HfSe6VZr (R3) (same cell size and shape as HfZrVS6) was studied in HSE06+D3(BJ), where its calculated band gap equals 0.0 eV.